Calculated properties

[PBEsol] GaAl4N5(001) surface [Immm], 7.2 Å film: surface energy = 3.4 J/m^2
[TPSS] KBiO2(100) surface [C2/c], 9.6 Å film (remark: doubtful: it includes the strain energy of another functional's geometry): surface energy = 0.4 J/m^2
[r2SCAN] Ta3Mn(110) surface [P4/mmm], 8.8 Å film: surface energy = 2.9 J/m^2
[WC] IrZn2Ge(0001) surface [P63/mmc], 4.1 Å film (remark: doubtful: it includes the strain energy of another functional's geometry): surface energy = 1.3 J/m^2
[MACE-MPA-0 (machine-learned potential)] Mn2PAs(100) surface [Pmn21], 9.7 Å film: surface energy = 1.4 J/m^2
[HSE06] CaRuRhC2 [I-4m2], (100) surface, 7.4 Å film (remark: doubtful: it includes the strain energy of another functional's geometry): surface energy = 1.3 J/m^2
[WC] Mg2C [Fm-3m], (111) surface, 18.8 Å film (remark: doubtful: it includes the strain energy of another functional's geometry): surface energy = 0.9 J/m^2
[r²SCAN+SOC] ScPt2Si2(100) surface [P4/nmm], 11.6 Å film (remark: doubtful: it includes the strain energy of another functional's geometry): surface energy = 1.6 J/m^2
[TM] CoZnSn(100) surface [Ama2], 10.3 Å film (remark: doubtful: it includes the strain energy of another functional's geometry): surface energy = 1.5 J/m^2
[WC] Sc5PtNi4(110) surface [P4/mmm], 8.9 Å film (remark: doubtful: it includes the strain energy of another functional's geometry): surface energy = 1.6 J/m^2
[PBEsol] Sc5Co4Pd(110) surface [P4/mmm], 4.3 Å film: surface energy = 1.6 J/m^2
[HSE06] V2NiSi2(001) surface [C2/m], 7.6 Å film (remark: doubtful: it includes the strain energy of another functional's geometry): surface energy = 2.6 J/m^2
[HSE06] ScTe [P4/nmm], (110) surface, 11.3 Å film (remark: doubtful: it includes the strain energy of another functional's geometry): surface energy = 0.3 J/m^2
[r²SCAN+rVV10] ReCr2O6 [P42/mnm], (100) surface, 9.0 Å film (remark: doubtful: it includes the strain energy of another functional's geometry): surface energy = 2.0 J/m^2
[EAM (force field)] PtPd3(11-20) surface [P-6m2], 4.1 Å film: surface energy = 2.1 J/m^2
[HSE06] NaScS2(11-20) surface [R-3m], 5.6 Å film: surface energy = 0.9 J/m^2
[HISS] Pt4Cu3(100) surface [I4/mmm], 4.1 Å film (remark: doubtful: it includes the strain energy of another functional's geometry): surface energy = 1.9 J/m^2
[r2SCAN] Ta6Mo [I4/mmm], (001) surface, 11.5 Å film: surface energy = 2.8 J/m^2
[r²SCAN+rVV10] KZn4P3(11-20) surface [R-3m], 8.0 Å film: surface energy = 0.7 J/m^2
[HSE03] LaRu2B2(010) surface [Fddd], 4.5 Å film (remark: doubtful: it includes the strain energy of another functional's geometry): surface energy = 1.9 J/m^2
[LDA] Cs2GeCl4Br2 [I4/mmm], (101) surface, 11.9 Å film (remark: doubtful: it includes the strain energy of another functional's geometry): surface energy = 0.1 J/m^2
[PET-OMAD-S (machine-learned potential)] Rb2TeCl2Br4(101) surface [I4/m], 12.2 Å film (remark: doubtful: the cells may differ in a second way, such as a distortion that only some of them made, so their differences needn't come from the stated change): surface energy = 0.0 J/m^2
[HSE06] IrGaAl4(010) surface [I41/amd], 10.5 Å film (remark: doubtful: it includes the strain energy of another functional's geometry): surface energy = 1.4 J/m^2
[PBEsol] Zn3Se2Te(100) surface [I-4m2], 6.1 Å film: surface energy = 0.4 J/m^2
[HSE06] InBi [Pmmn], (010) surface, 16.9 Å film (remark: doubtful: it includes the strain energy of another functional's geometry): surface energy = 0.3 J/m^2
[BEEF-vdW] D011 nickel trialuminide(001) surface, 7.2 Å film (remark: doubtful: it includes the strain energy of another functional's geometry): surface energy = 1.4 J/m^2
[HSEsol] La5PSb4(001) surface [I4/mmm], 15.9 Å film (remark: doubtful: it includes the strain energy of another functional's geometry): surface energy = 0.6 J/m^2
[MACE-MPA-0 (machine-learned potential)] YNi2Cu4 [I4/mmm], (101) surface, 3.8 Å film: surface energy = 1.5 J/m^2
[MS-B86bl] BeGeSb2(110) surface [I-42d], 4.1 Å film (remark: doubtful: it includes the strain energy of another functional's geometry): surface energy = 0.6 J/m^2
[MACE-MPA-0 (machine-learned potential)] Co3Ag2Cu2 [R3m], (11-20) surface, 6.5 Å film: surface energy = 1.2 J/m^2
[PBEsol] ZnBi2O4(010) surface [C2/m], 8.5 Å film: surface energy = 0.7 J/m^2
[HSE06] TiTa2WN4(11-20) surface [P3m1], 7.2 Å film (remark: doubtful: it includes the strain energy of another functional's geometry): surface energy = 3.1 J/m^2